{"formula": "clean anatase TiO2(101) surface", "case": "Cl atom (in Cl2HSi; bonded to Si, and to Ti of the surface; one of 2 alike) of reacted SiHCl3 (split into Cl2HSi (on O and Ti) and Cl (on Ti)), adsorbed at an areal density of 0.86/nm²", "xc": "r²SCAN on r²SCAN+rVV10 geometries", "remark": "other products may be lower", "ground-state QTAIM charge of Cl [e]": -0.74, "Cl Bader charge (core-hole state, incl. hole charge) [e]": 0.01, "adsorbate's uptake of Bader electrons in response to core ionisation (overstates the charge transfer)": 0.16}
{"formula": "fluorinated wurtzite ZnO(10-10) with 11.9 F per nm²", "case": "Cl atom (in ClH2Si; bonded to Si) of reacted SiH2Cl2 (split into ClFH2Si (with F from the slab, with no bond to the surface) and Cl (on Zn)), adsorbed at an areal density of 0.75/nm²", "xc": "r²SCAN on r²SCAN+rVV10 geometries", "remark": "the surface is metastable, as it has a lower form; other products may be lower", "ground-state QTAIM charge of Cl [e]": -0.74, "Cl Bader charge (core-hole state, incl. hole charge) [e]": 0.06, "adsorbate's uptake of Bader electrons in response to core ionisation (overstates the charge transfer)": 0.11}
{"formula": "bare Cu2O (111) substrate", "case": "Cl atom (in CH3AlCl; bonded to Al, and to Cu of the surface) of reacted AlMe2Cl (split into CH3AlCl (on Cu and O) and CH3O (with O from the slab, with no bond to the surface)), adsorbed at an areal density of 0.81/nm²", "xc": "r²SCAN on r²SCAN+rVV10 geometries", "remark": "another termination may be more stable; the surface is metastable, as it has a lower form; other products may be lower", "ground-state QTAIM charge of Cl [e]": -0.70, "Cl Bader charge (core-hole state, incl. hole charge) [e]": -0.03, "adsorbate's uptake of Bader electrons in response to core ionisation (overstates the charge transfer)": 0.26}
{"formula": "adsorbate-free Ta (110) facet", "case": "Cl atom (bonded to 3 Ta of the surface) of the adsorbed product of the step SiH2Cl2 → SiH2Cl* + Cl*, adsorbed at an areal density of 0.81/nm²", "xc": "r²SCAN on r²SCAN+rVV10 geometries", "remark": "the product may have lower forms", "ground-state QTAIM charge of Cl [e]": -0.72, "Cl Bader charge (core-hole state, incl. hole charge) [e]": -0.16, "adsorbate's uptake of Bader electrons in response to core ionisation (overstates the charge transfer)": 0.48}
{"formula": "adsorbate-free Cu (111) facet", "case": "Cl atom (bonded to 3 Cu of the surface) of reacted WO2Cl2 (split into ClO2W (on Cu) and Cl (on Cu)), adsorbed at an areal density of 1.14/nm²", "xc": "r²SCAN on r²SCAN+rVV10 geometries", "remark": "other products may be lower", "ground-state QTAIM charge of Cl [e]": -0.53, "Cl Bader charge (core-hole state, incl. hole charge) [e]": -0.02, "adsorbate's uptake of Bader electrons in response to core ionisation (overstates the charge transfer)": 0.57}
{"formula": "2H-MoS2", "case": "Cl–Ti complex (Cl_S–Ti_Mo), 2H polytype, at the measured lattice, charge -1, atom: Cl with 1 Ti at 2.47 Å, 2 Mo at 2.47 Å and 2 S at 3.12 to 3.18 Å, part of the defect", "xc": "r2SCAN meta-GGA", "Cl Bader charge q (ground state) [e]": -0.55}
{"formula": "clean (010) surface of β-Ga2O3", "case": "Cl atom (bonded to Mo, and to Ga of the surface; one of 2 alike) of intact adsorbed MoO2Cl2, adsorbed at an areal density of 0.73/nm²", "xc": "r²SCAN on r²SCAN+rVV10 geometries", "remark": "the surface is metastable, as it has a lower form; at best metastable, as a reacted form is lower", "ground-state QTAIM charge of Cl [e]": -0.53, "Cl Bader charge (core-hole state, incl. hole charge) [e]": 0.08, "adsorbate's uptake of Bader electrons in response to core ionisation (overstates the charge transfer)": 0.31, "initial-state ΔBE(Cl 2p3/2) range across like atoms (max − min) [eV]": 0.20}
{"formula": "bare CoSi2(111), ending in a Si-Co-Si trilayer", "case": "Cl atom (in Cl2Sn; bonded to Sn, and to Si of the surface; one of 2 alike) of reacted SnCl4 (split into Cl2Sn (on Co and Si) and 2 × Cl (on Co and Si)), coverage 0.91 per nm²", "xc": "r²SCAN on r²SCAN+rVV10 geometries", "remark": "other products may be lower", "ground-state QTAIM charge of Cl [e]": -0.72, "Cl Bader charge (core-hole state, incl. hole charge) [e]": -0.09, "adsorbate's uptake of Bader electrons in response to core ionisation (overstates the charge transfer)": 0.51}